{"compound": "Si(100)-(2×1):Br with one Br per dimer Si atom", "system": "one impact of a neutral 50 eV Ar atom, incident along the normal, aimed at a point 0.1 Å from the highest Si atom, on a line that passes 0.77 Å from Br 2.1 Å above the top and 0.10 Å from Si at the top, slab at 0 K, depths below the host's highest atom, negative above it", "method": "r2SCAN molecular dynamics", "remark": "one trajectory, not a mean", "depth of the projectile (at 24.8 fs) [Å]": -2.83, "depth of the projectile (at 31.5 fs) [Å]": -2.62, "depth of the projectile (at 56.5 fs) [Å]": -2.51, "depth of the projectile (at 83.8 fs) [Å]": -2.88, "depth of the projectile (at 118.8 fs) [Å]": -3.83, "depth of the projectile (at 148.8 fs) [Å]": -5.02}
{"compound": "polar orthorhombic Hf0.5Zr0.5O2 (space group Pca2_1) with 9.38% of the cations replaced by Al and 9.38% by V", "system": "stress-free, one quasi-random Hf13Zr13Al3V3O64 cell", "method": "DFT (PBEsol)", "remark": "not checked against measurements", "Hill bulk modulus [GPa]": 158, "Hill shear modulus [GPa]": 73}
{"compound": "ruthenium metal", "space_group": "#194", "system": "(0001) cleavage through a layer of substitutional Mn on Ru sites, 3.95 Mn per nm² or 1 per 4 primitive cells of the plane, neutral cell, cut between atomic planes 2.13 Å apart, with Mn on the relaxed surface after cleaving", "method": "DFT (r2SCAN)", "remark": "r2SCAN probably overstates the clean faces' magnetism", "Bader charge of Mn [e]": 0.67, "shortest Mn-Ru distance [Å]": 2.712, "height of Mn above the outermost host atom [Å]": 0.17, "magnetic moment of Mn [μB]": 3.73}
{"compound": "molybdenum interstitial in amorphous Y2Si2O7", "system": "charge 0, mean over cells", "method": "PBEsol on r2SCAN geometries", "remark": "not checked against measurements; a learned potential made the glass; a lower path may be missing", "barrier to migrate 10 Å from its lowest site [eV]": 3.01}
{"compound": "cleavage of Si-C in Si(OH)3-CH2F(aq) under acid hydrolysis by H3O⁺, cluster model of an as-deposited or plasma-exposed low-k dielectric film", "system": "3 further explicit waters, etchant at 1 mol/L, associative path", "method": "ωB97M-V/SMD//B3LYP-D4", "remark": "this method missed its lab check; probably too high, as the hydronium must stay beside the bond", "Gibbs energy barrier at 25 °C (largest rise from the reactants or any minimum reached first) [kJ/mol]": 190.9, "log10 of the Eyring rate per bond in s⁻¹ (25 °C, 1 mol/L of etchant)": -20.6, "log10 of the second-order Eyring rate constant per bond in L mol⁻¹ s⁻¹ (25 °C, dilute limit)": -20.6}
{"compound": "In-Ga-O in the amorphous phase (In:Ga at. ratio 1:1)", "system": "O atom (bonded to 1 In and 2 Ga; 2.51 Å from the defect) at interstitial H (charge +1; as a hydroxyl; nearest metals In at 2.5 Å, Ga at 2.5 Å, Ga at 2.7 Å, Ga at 3.1 Å and Ga at 3.1 Å)", "method": "DFT (r2SCAN)", "remark": "not checked against measurements; a learned potential made the glass; includes a lasting rearrangement of the glass; without the cell's charged background, about 0.2 eV higher per unit of positive charge; with the core hole its sign may differ", "initial-state O 1s binding-energy shift (relative to its element's mean in the defect-free film) [eV]": 0.74, "initial-state O 1s binding-energy shift (relative to the same atom without the defect) [eV]": 0.44}
{"compound": "bare amorphous HfO2", "system": "C atom (in C2H3O2; bonded to 3 H and C) of reacted acetic acid (split into C2H3O2 (on Hf) and H (on O)), coverage 0.84 per nm²", "method": "PBEsol ΔSCF on r2SCAN+rVV10 geometries", "remark": "not checked against measurements; one small patch, and a learned potential made the glass; other products may be lower", "core-level C 1s binding-energy shift (relative to C bonded to 3 H and C in gaseous AcOH) [eV]": -1.03}
{"compound": "F on O's site in amorphous In-Ga-Zn oxide (In:Ga:Zn = 1:4:1)", "system": "at an O site originally bonded to Ga at 1.82 Å, Ga at 2.03 Å, Ga at 2.18 Å, In at 2.34 Å", "method": "DD-PBE0", "remark": "a learned potential made the glass; not checked against measurements; one site in one model", "Fermi level, counted upwards from the conduction band minimum, at which the ion takes two electrons and parts into a neutral O vacancy and a distant ion (charge +1) [eV]": -0.32}
{"compound": "low-density amorphous SiO2", "system": "reaction Si-O + H2 → Si-H + H-O of one molecule with one Si-O bond, at one 1.64 Å bond picked for a low product, with the attacked Si bonded to 4 O, and the leaving O to 2 Si at an angle of 134° to the bond", "method": "r2SCAN+rVV10", "remark": "the glass is a bond-switching model", "zero-point correction to the energy of the molecule beside the bond before it reacts (relative to the free gas and the empty glass) [eV]": 0.04, "zero-point correction to the transition-state energy (relative to the free gas and the empty glass) [eV]": 0.12, "zero-point correction to the reaction energy (from the free gas and the empty glass) [eV]": 0.25}
{"compound": "activated complex through which NbI5 and Al(C2H5)3 exchange ligands in the gas phase to form Nb(C2H5)I4 and Al(C2H5)2I", "system": "singlet path, step 1 of 2", "method": "ωB97X-D3(BJ)", "magnitude of the imaginary frequency [cm-1]": 39, "total Hirshfeld charge on the first reactant's atoms [e]": 0.18}
{"compound": "SiO2-covered Si3N4", "system": "Si atom (bonded to 1 O at 1.64 Å and 3 N at 1.75 to 1.78 Å; 3.6 Å from the defect's centre; 1.6 Å into the amorphous Si3N4 from the interface) at an N vacancy with added Cl (charge +2; 1.9 Å into the amorphous SiO2 from the interface) in a stack", "method": "r2SCAN ΔSCF on HSE06 geometries", "remark": "atoms' shifts narrowly missed their lab check; one small model of the interface; atoms move off their sites; the frozen core made Si's shifts 12% too large in test molecules", "core-level Si 2p binding-energy shift (relative to the mean line inside the amorphous Si3N4 without the defect) [eV]": 1.99}
{"compound": "titanium interstitial in amorphous HfO2", "system": "mean over cells' lowest sites", "method": "PBEsol on r2SCAN geometries", "remark": "not checked against measurements; a learned potential made the glass; an electronic state is unsure; this method may prefer other sites; charge or spin leaves the guest in some cells", "transition level above valence band (+1/0) [eV]": 3.27}